Calculated properties

clean Co(0001) vs. methylated amorphous SiO2 as a proxy for SiOCH, with Si-CH3 and OH densities of 2.8 and 1.4 nm⁻², initial uptake of bis(ethylcyclopentadienyl)ruthenium after the inhibitor (dimethylamino)trimethylsilane (100 Pa; a layer with a one-molecule gap in each cell wherever it stays, which leaves SiOCH with none), precursor partial pressure 10 Pa by transition-state theory on r2SCAN+rVV10 (no better than guessing on published processes) (remark: this method missed its lab check on sticking probabilities; first steps on ideal surfaces, not a film's selectivity; one patch of a glass that a learned potential made; the limits are for a further step that takes 1 s or no time; the slab may have a lower form; this approach missed its lab check on selectivity; uptake on Co(0001) is rough; uptake on SiOCH may be too high) -> lower limit of log10 of the uptake rate on Co(0001) over that on SiOCH (150 °C) 17.0, upper limit of log10 of the uptake rate on Co(0001) over that on SiOCH (150 °C) 21.0
gaseous Rh(OH)2, name: dihydroxorhodium by PBE0-D3(BJ)//ωB97X-D3(BJ) (remark: not checked against measurements) -> vertical ionization energy 9.27 eV, vertical electron affinity 1.66 eV, adiabatic electron affinity 1.83 eV, anion vertical detachment energy 2.04 eV
fluorinated monoclinic HfO2(-111) surface at a F coverage of 18.3 nm⁻², ligand transfer F* + Si(CH3)4 → CH3* + SiF(CH3)3, which hands CH3 to a top Hf atom (originally bonded to 5 F and 3 O), lateral cell area of 1.31 nm² by RPBE//r2SCAN+rVV10 (remark: not checked against measurements; the starting site has a lower form; the surface is metastable, as it has a lower form) -> adsorption energy before reaction (negative if bound) 0.31 eV, reaction energy (from the separated reactants to the separated products, in the surface's lowest form found) 0.87 eV
amorphous InGaO_x (In/Ga = 1/1), O atom (bonded to 2 In and 1 Ga; to 3 In and 1 Ga without the defect; 2.73 Å from the defect) at interstitial H (charge -1; as H on metal; nearest metals In at 1.9 Å, In at 2.0 Å, Ga at 2.6 Å, In at 2.9 Å and Ga at 3.4 Å) by HSE06 on r2SCAN geometries (remark: such values missed their lab check; a learned potential made the glass; usually not the lowest form at this charge; includes a lasting rearrangement of the glass) -> quadrupole coupling C_Q of ¹⁷O -3.05 MHz
zinc-blende SiC, point defect Gd_{Si}, defects of charge -1, ignoring scattering from mobile carriers by HSE06 (partly with r2SCAN force constants) + T-matrix and Boltzmann transport (remark: the same calculation in r2SCAN missed its lab check on dopants that give free carriers; the defect's scattering is probably a little low; from a small supercell, whose images affect the defect strongly) -> threshold defect concentration (lowering the lattice thermal conductivity at 300 K by 10%) 1.9e+18 cm⁻³, threshold defect concentration (lowering the lattice thermal conductivity at 300 K by 50%) 3.5e+19 cm⁻³
CH2C(CH)OH* dissociation to CH2C(CH)O* + H* at the (111) surface of platinum by optB88-vdW//rev-vdW-DF2 (remark: not checked against measurements) -> reaction energy (each species adsorbed separately) 0.26 eV
Me-amd* + CH3OH* → HMe-amd* + CH3O* on the Ir(111) surface, HMe-amd: N,N'-dimethylacetamidine, Me-amd: N,N'-dimethylacetamidinate by rev-vdW-DF2 (remark: not checked against measurements) -> reaction energy (each species adsorbed separately) 0.30 eV
As dangling bond with three Ga back bonds close to the interface of HfO2 on (110) GaAs, 1.1 Å into the GaAs from interface 2, the lower (110) face of GaAs against HfO2, Fermi level at the VBM of GaAs, against H2 molecules by DFT-r2SCAN (remark: one site in one model; not checked against measurements) -> formation energy from the H-passivated site (charge +1) 1.53 eV, formation energy from the H-passivated site (charge 0) 0.66 eV, formation energy from the H-passivated site (charge -1) 0.59 eV
a parallel bilayer of InSe in AbbA AbbA stacking, under a vertical pressure of 8 GPa, sites lettered from the bottom, anions in capitals by r2SCAN+rVV10 (remark: not checked against measurements) -> energy (enthalpy) relative to AbbA BccB stacking 593.60 meV per unit cell, interlayer spacing between the facing atomic planes 3.181 Å
non-crystalline In–Ga–Zn oxide with [In]:[Ga]:[Zn] = 2:2:1, Zn atom (bonded to 4 O; 2.93 Å from the defect) at interstitial H (charge +1; as a hydroxyl; nearest metals Zn at 2.4 Å, In at 2.4 Å, Zn at 2.6 Å, Ga at 2.7 Å and Zn at 2.9 Å) by LAK on r2SCAN geometries (remark: such values missed their lab check; a learned potential made the glass) -> quadrupole coupling C_Q of ⁶⁷Zn -15.3 MHz
Cu3P (P63cm) by rev-vdW-DF2 (remark: not checked against measurements) -> harmonic enthalpy of formation at 298 K (from solid Cu and black phosphorus) -0.016 eV/atom
non-crystalline InGaZnO4 formed by cooling at 3 kelvin per picosecond, O atom (neighbours In at 2.06 Å (which has 5 O), In at 2.12 Å (5 O), In at 2.20 Å (6 O); 2.49 Å from the defect) at interstitial H (charge -1; as H on metal; nearest metals Zn at 1.7 Å, In at 1.8 Å, In at 2.8 Å, Ga at 3.3 Å and Zn at 3.5 Å) by DFT-r2SCAN (remark: not checked against measurements; a learned potential made the glass; usually not the lowest form at this charge; without the cell's charged background, about 0.2 eV higher per unit of positive charge; with the core hole its sign may differ) -> initial-state O 1s binding-energy shift (relative to its element's mean in the defect-free film) 0.10 eV, initial-state O 1s binding-energy shift (relative to the same atom without the defect) -0.68 eV
Si, point defect Re_{Si}, M_tot = 1 μ_B at q = 0, M_tot = 0 μ_B at q = -1 by HISS (remark: such values missed their lab check) -> vertical emission energy if radiative (electron capture at charge 0) 0.60 eV, vertical photoionization energy (electron release from charge -1) 0.72 eV, vertical emission energy if radiative (hole capture at charge -1) 0.70 eV, vertical photoionization energy (hole release from charge 0) 0.82 eV
2H-MoTe2, point defect Al_{i} by r2SCAN+rVV10 with HSE06 band edges (remark: a lower state may be missing; a charge may not be stable) -> transition level above valence band (+2/+1) 0.19 eV, transition level below conduction band (+2/+1) 1.00 eV
gas-phase reaction SiH3Cl → SiHCl + H2 by PBE0-D3(BJ) (remark: the same calculation in ωB97M-V missed its lab check) -> activation enthalpy at 298 K (one step) 249.0 kJ/mol, activation entropy at 298 K and 1 bar (one step) 16 J/(mol K)
amorphous TiO2 surface with an OH density of 4.1 nm⁻², bis(cyclopentadienyl)dimethylhafnium adsorbed, lateral cell area: 1.46 nm² by r2SCAN+rVV10 (remark: not checked against measurements; one patch of a glass that a learned potential made) -> molecular adsorption energy (negative if bound) -1.09 eV